First-principles data

BiTa(P2O7)2 (P21/c) by r²SCAN => bismuth 6s occupation number per atom 1.9, VBM-referenced center of mass of the occupied Bi 6s partial DOS -7.10 eV, bismuth 6p occupation number per atom 1.1, VBM-referenced center of mass of the occupied Bi 6p partial DOS -5.06 eV, tantalum 5d occupation number per atom 2.3, VBM-referenced center of mass of the occupied Ta 5d partial DOS -5.37 eV
AmMoO4Br (P-1) by r²SCAN => oxygen 2p occupation number per atom 4.7, VBM-referenced center of mass of the occupied O 2p partial DOS -3.97 eV, bromine 4p occupation number per atom 5.4, VBM-referenced center of mass of the occupied Br 4p partial DOS -1.67 eV
La2Rh4Bi3 (Cmce) by r²SCAN => lanthanum 5d occupation number per atom 2.1, mean energy of the filled lanthanum 5d states measured from the Fermi level -2.75 eV, lanthanum 4f occupation number per atom 0.2, mean energy of the filled lanthanum 4f states measured from the Fermi level -1.95 eV, rhodium 4d occupation number per atom 8.5, mean energy of the filled rhodium 4d states measured from the Fermi level -2.39 eV
CaYRu2In4 (Amm2) by r²SCAN => yttrium 4d occupation number per atom 2.0, mean energy of the filled yttrium 4d states measured from the Fermi level -2.30 eV, ruthenium 4d occupation number per atom 7.7, mean energy of the filled ruthenium 4d states measured from the Fermi level -1.60 eV, indium 5s occupation number per atom 1.1, mean energy of the filled indium 5s states measured from the Fermi level -5.76 eV
La3Cu4P4 (Immm) by r²SCAN => lanthanum 5d occupation number per atom 2.4, mean energy of the filled lanthanum 5d states measured from the Fermi level -2.98 eV, lanthanum 4f occupation number per atom 0.2, mean energy of the filled lanthanum 4f states measured from the Fermi level -2.51 eV, copper 3d occupation number per atom 9.7, mean energy of the filled copper 3d states measured from the Fermi level -3.83 eV
PuOsB4 (Pbam) by r²SCAN => boron 2p occupation number per atom 2.3, mean energy of the filled boron 2p states measured from the Fermi level -4.93 eV
Sr2RhPtZn (Imm2) by r²SCAN => rhodium 4d occupation number per atom 8.9, mean energy of the filled rhodium 4d states measured from the Fermi level -1.72 eV, platinum 5d occupation number per atom 9.4, mean energy of the filled platinum 5d states measured from the Fermi level -2.96 eV, zinc 3d occupation number per atom 10, mean energy of the filled zinc 3d states measured from the Fermi level -7.18 eV
K2LiTaSe4 (Fddd) by r2SCAN+rVV10 => potassium 3p occupation number per atom 6.0, VBM-referenced center of mass of the occupied K 3p partial DOS -13.39 eV, tantalum 5d occupation number per atom 3.8, selenium 4p occupation number per atom 4.8, VBM-referenced center of mass of the occupied Se 4p partial DOS -1.69 eV
Na3CuSnSe4 (P21/c) by r2SCAN+rVV10 => copper 3d occupation number per atom 9.8, VBM-referenced center of mass of the occupied Cu 3d partial DOS -1.32 eV, tin 5s occupation number per atom 1.3, VBM-referenced center of mass of the occupied Sn 5s partial DOS -8.43 eV, tin 5p occupation number per atom 2.1, selenium 4p occupation number per atom 4.9
BaBiPuO6 (P-31c) by r2SCAN+U => barium 5p occupation number per atom 5.9, VBM-referenced center of mass of the occupied Ba 5p partial DOS -10.37 eV, bismuth 6s occupation number per atom 1.8, VBM-referenced center of mass of the occupied Bi 6s partial DOS -7.14 eV, bismuth 6p occupation number per atom 1.2, VBM-referenced center of mass of the occupied Bi 6p partial DOS -3.35 eV
Sr2SnSb2 (P4/mbm) by r2SCAN+rVV10 => tin 5s occupation number per atom 1.8, mean energy of the filled tin 5s states measured from the Fermi level -6.80 eV, tin 5p occupation number per atom 2.9, mean energy of the filled tin 5p states measured from the Fermi level -2.37 eV, antimony 5s occupation number per atom 1.8, mean energy of the filled antimony 5s states measured from the Fermi level -9.60 eV
Sr2Ni3IrAs4 (P-4m2) by r²SCAN => arsenic 4p occupation number per atom 3.9, mean energy of the filled arsenic 4p states measured from the Fermi level -4.08 eV
ZrNb2B4 (Immm) by r²SCAN => zirconium 4d occupation number per atom 3.0, mean energy of the filled zirconium 4d states measured from the Fermi level -3.80 eV, niobium 4d occupation number per atom 4.1, mean energy of the filled niobium 4d states measured from the Fermi level -3.03 eV, boron 2p occupation number per atom 2.5, mean energy of the filled boron 2p states measured from the Fermi level -4.49 eV
Sr2AgIn5 (Cmcm) by r²SCAN => silver 4d occupation number per atom 9.8, mean energy of the filled silver 4d states measured from the Fermi level -5.02 eV, indium 5s occupation number per atom 1.2, mean energy of the filled indium 5s states measured from the Fermi level -5.56 eV, indium 5p occupation number per atom 2.3, mean energy of the filled indium 5p states measured from the Fermi level -2.72 eV
Tl12PoS5 (C2/m) by r2SCAN+rVV10 => thallium 6s occupation number per atom 1.7, mean energy of the filled thallium 6s states measured from the Fermi level -5.59 eV, thallium 6p occupation number per atom 1.1, polonium 6p occupation number per atom 4.2, mean energy of the filled polonium 6p states measured from the Fermi level -2.41 eV, sulfur 3p occupation number per atom 4.6
MgCdSnF6 (P312) by r²SCAN => fluorine 2p occupation number per atom 5.7, VBM-referenced center of mass of the occupied F 2p partial DOS -3.90 eV
Rb3Ca2BiO6 (C2/m) by r²SCAN => oxygen 2p occupation number per atom 5.2, VBM-referenced center of mass of the occupied O 2p partial DOS -0.99 eV
ordered Hf0.5Zr0.5Cu3 (Pmm2) by r²SCAN => hafnium 5d occupation number per atom 3.4, mean energy of the filled hafnium 5d states measured from the Fermi level -2.70 eV, zirconium 4d occupation number per atom 3.4, mean energy of the filled zirconium 4d states measured from the Fermi level -2.55 eV, copper 3d occupation number per atom 9.7, mean energy of the filled copper 3d states measured from the Fermi level -3.39 eV
Au2ZnGa (P4/mmm) by r²SCAN => gold 5d occupation number per atom 9.7, mean energy of the filled gold 5d states measured from the Fermi level -5.07 eV, zinc 3d occupation number per atom 10, mean energy of the filled zinc 3d states measured from the Fermi level -7.94 eV, gallium 4s occupation number per atom 1.5, mean energy of the filled gallium 4s states measured from the Fermi level -6.09 eV
NbWTe4 (Cm) by r2SCAN+rVV10 => niobium 4d occupation number per atom 4.4, mean energy of the filled niobium 4d states measured from the Fermi level -2.27 eV, tungsten 5d occupation number per atom 5.1, mean energy of the filled tungsten 5d states measured from the Fermi level -2.44 eV, tellurium 5s occupation number per atom 1.8, mean energy of the filled tellurium 5s states measured from the Fermi level -11.32 eV
SrCo2(AsO4)2 (R-3) by r2SCAN+U => oxygen 2p occupation number per atom 5.1, VBM-referenced center of mass of the occupied O 2p partial DOS -3.37 eV
TaMnRu2 (P4/mmm) by r²SCAN => tantalum 5d occupation number per atom 3.8, mean energy of the filled tantalum 5d states measured from the Fermi level -3.49 eV, manganese 3d occupation number per atom 5.5, mean energy of the filled manganese 3d states measured from the Fermi level -3.02 eV, ruthenium 4d occupation number per atom 7.4, mean energy of the filled ruthenium 4d states measured from the Fermi level -2.98 eV
VCo3Zn2 (Cmmm) by r²SCAN => vanadium 3d occupation number per atom 4.0, mean energy of the filled vanadium 3d states measured from the Fermi level -2.52 eV, cobalt 3d occupation number per atom 8.0, mean energy of the filled cobalt 3d states measured from the Fermi level -2.19 eV, zinc 3d occupation number per atom 9.9, mean energy of the filled zinc 3d states measured from the Fermi level -7.37 eV
Rb2SiTeSe2 (C2/m) by r2SCAN+rVV10 => rubidium 4p occupation number per atom 6.0, VBM-referenced center of mass of the occupied Rb 4p partial DOS -10.77 eV, silicon 3p occupation number per atom 2.3, tellurium 5s occupation number per atom 1.8, VBM-referenced center of mass of the occupied Te 5s partial DOS -9.84 eV, tellurium 5p occupation number per atom 4.8